A Cl_N center in c-BN (neutral, 1e20 defects/cm³) was studied in PBEsol (partly with r2SCAN force constants) + T-matrix and Boltzmann transport (remark: the same calculation in r2SCAN missed its lab check; from a small supercell, whose images affect the defect strongly), where its lattice thermal conductivity at 300 K (free paths limited by boundaries to 20 nm) equals 51.1 W/(m K), its lattice thermal conductivity at 300 K (free paths limited by boundaries to 100 nm) equals 111 W/(m K) and its lattice thermal conductivity at 300 K (free paths limited by boundaries to 1000 nm) equals 201 W/(m K).